Calculated properties

crystal	system	functional	remark	result
amorphous InGaZnO4 (a-InGaZnO4)	O atom (bonded to 1 In and 2 Ga; to 2 In and 2 Ga without the defect; 2.25 Å from the defect) at an O vacancy holding one H (charge +1; as H on metal; the missing O was bonded to 1 In and 2 Ga; nearest metals Ga at 1.9 Å, Ga at 2.1 Å, In at 2.3 Å, Zn at 2.8 Å and Zn at 3.1 Å)	HSE06 on r2SCAN geometries	such values missed their lab check; a learned potential made the glass; includes a lasting rearrangement of the glass	C_Q(¹⁷O) 5.43 MHz
amorphous In-Zn mixed oxide with a molar In-to-Zn ratio of 1:3	O atom (bonded to 1 In and 3 Zn; 2.81 Å from the defect) at an O vacancy holding one H (charge +1; as H on metal; the missing O was bonded to 2 In and 2 Zn; nearest metals Zn at 1.8 Å, Zn at 2.3 Å, In at 2.5 Å, In at 2.6 Å and Zn at 2.8 Å)	r2SCAN meta-GGA	such values missed their lab check; a learned potential made the glass	C_Q(¹⁷O) 0.95 MHz; quadrupole asymmetry parameter η 0.36
a-In–Ga–Zn–O with cation ratio In:Ga:Zn = 10:1:1	O atom (bonded to 4 In at 2.10 to 2.43 Å), defect-free, quenched sample 3	r2SCAN with semicore states	such values missed their lab check; a learned potential made the glass; the sign means little, as η is near 1	C_Q(¹⁷O) -2.62 MHz
a-In–Ga–Zn–O with cation ratio In:Ga:Zn = 4:1:1	O atom (bonded to 2 In and 2 Zn; 2.93 Å from the defect) at interstitial H (charge -1; as H on metal; nearest metals In at 1.7 Å, In at 2.1 Å, In at 3.1 Å, Ga at 3.2 Å and Ga at 3.4 Å)	LAK on r2SCAN geometries	such values missed their lab check; a learned potential made the glass; usually not the lowest form at this charge	C_Q(¹⁷O) 2.35 MHz
amorphous In-Ga-Zn oxide (In:Ga:Zn = 1:1:2)	O atom (bonded to 3 In and 1 Zn at 1.91 to 2.25 Å), defect-free, quenched sample 5	LAK on r2SCAN geometries	such values missed their lab check; a learned potential made the glass	C_Q(¹⁷O) -0.77 MHz
a-In–Ga–Zn–O with cation ratio In:Ga:Zn = 4:2:3	O atom (bonded to 4 In; 3.86 Å from the defect) at interstitial H (charge -1; as a hydroxyl; nearest metals Zn at 2.5 Å, In at 2.5 Å, In at 2.5 Å, In at 2.7 Å and Zn at 2.9 Å)	HSE06 on r2SCAN geometries	such values missed their lab check; a learned potential made the glass; it may ionize in a larger cell; metals trap two of the electrons, and in HSE06 such forms are almost never as stable as charge +1	C_Q(¹⁷O) -2.97 MHz
a-In–Ga–Zn–O with cation ratio In:Ga:Zn = 2:1:2	O atom (bonded to 1 In, 1 Ga and 2 Zn; 3.89 Å from the defect) at an O vacancy (charge 0; the missing O was bonded to 2 Ga and 1 Zn; nearest metals Ga at 1.4 Å, Ga at 1.7 Å, Zn at 2.0 Å, Zn at 3.0 Å and In at 3.2 Å)	LAK on r2SCAN geometries	such values missed their lab check; a learned potential made the glass	C_Q(¹⁷O) 3.34 MHz
amorphous Ga-Zn mixed oxide with a molar Ga-to-Zn ratio of 1:1	O atom (bonded to 2 Ga and 1 Zn; 3.09 Å from the defect) at an O vacancy (charge 0; the missing O was bonded to 1 Ga and 3 Zn; nearest metals Zn at 1.5 Å, Ga at 1.7 Å, Zn at 1.8 Å, Zn at 2.5 Å and Ga at 3.3 Å)	r2SCAN meta-GGA	such values missed their lab check; a learned potential made the glass	C_Q(¹⁷O) -4.32 MHz; quadrupole asymmetry parameter η 0.62
a-In–Ga–Zn–O with cation ratio In:Ga:Zn = 1:2:1	O atom (bonded to 1 In, 2 Ga and 1 Zn at 1.83 to 2.30 Å), defect-free, quenched sample 1	r2SCAN meta-GGA	such values missed their lab check; a learned potential made the glass	C_Q(¹⁷O) 2.28 MHz; quadrupole asymmetry parameter η 0.34
a-In–Ga–Zn–O with cation ratio In:Ga:Zn = 5:1:6	O atom (bonded to 1 In and 3 Zn at 1.95 to 2.20 Å), defect-free, quenched sample 4	HSE06 on r2SCAN geometries	such values missed their lab check; a learned potential made the glass	C_Q(¹⁷O) 4.10 MHz
a-In–Ga–Zn–O with cation ratio In:Ga:Zn = 1:4:1	O atom (bonded to 3 Ga; 2.61 Å from the defect) at interstitial H (charge -1; as H on metal; nearest metals Ga at 1.6 Å, Ga at 2.5 Å, In at 2.7 Å, Ga at 2.9 Å and Ga at 3.4 Å)	HSE06 on r2SCAN geometries	such values missed their lab check; a learned potential made the glass; usually not the lowest form at this charge	C_Q(¹⁷O) -3.94 MHz
amorphous Ga2O3 (a-Ga2O3)	O atom (bonded to 3 Ga at 1.85 to 1.87 Å), defect-free, quenched sample 4	HSE06 on r2SCAN geometries	such values missed their lab check; a learned potential made the glass	C_Q(¹⁷O) 6.36 MHz
amorphous Ga-Zn mixed oxide with a molar Ga-to-Zn ratio of 1:5	O atom (bonded to 1 Ga and 2 Zn; 3.12 Å from the defect) at an O vacancy (charge 0; the missing O was bonded to 1 Ga and 3 Zn; nearest metals Zn at 1.3 Å, Zn at 1.6 Å, Zn at 1.8 Å, Ga at 2.3 Å and Zn at 3.3 Å)	HSE06 on r2SCAN geometries	such values missed their lab check; a learned potential made the glass	C_Q(¹⁷O) 3.83 MHz
amorphous In-Ga-Zn oxide (In:Ga:Zn = 1:1:4)	O atom (bonded to 4 Zn at 1.90 to 2.05 Å), defect-free, quenched sample 3	LAK on r2SCAN geometries	such values missed their lab check; a learned potential made the glass	C_Q(¹⁷O) 2.49 MHz
amorphous In-Ga mixed oxide with a molar In-to-Ga ratio of 1:5	O atom (bonded to 1 In and 3 Ga; 2.67 Å from the defect) at an O vacancy holding one H (charge -1; as H on metal; the missing O was bonded to 1 In and 2 Ga; nearest metals Ga at 1.9 Å, In at 2.0 Å, Ga at 2.4 Å, Ga at 3.4 Å and Ga at 3.6 Å)	LAK on r2SCAN geometries	such values missed their lab check; a learned potential made the glass; metals trap two of the electrons, and in HSE06 such forms are almost never as stable as charge +1; the sign means little, as η is near 1	C_Q(¹⁷O) 2.78 MHz
amorphous In-Ga oxide (In:Ga = 1:1)	O atom (bonded to 1 In and 2 Ga; 3.19 Å from the defect) at interstitial H (charge -1; as H on metal; nearest metals In at 1.8 Å, Ga at 2.1 Å, In at 2.3 Å, Ga at 3.3 Å and In at 3.4 Å)	r2SCAN meta-GGA	such values missed their lab check; a learned potential made the glass; usually not the lowest form at this charge	C_Q(¹⁷O) 5.18 MHz; quadrupole asymmetry parameter η 0.72